monoclinic CoPd₃GeSi₃ (space group Pm) was studied in WC (remark: doubtful: it includes the strain energy of another functional's geometry), where its ΔHf equals -0.55 eV atom⁻¹.
orthorhombic W₂S₂TeSe (space group Imm2) was studied in r2SCAN meta-GGA, where its V/N equals 21.2 Å^3/atom.